Calculated properties

| formula | symmetry | functional | remark | density of states within about 0.2 eV of the Fermi level [states/eV per atom] |
|---|---|---|---|---|
| Ir5Al4Ge | P4/mmm | HISS | doubtful | 0.178 |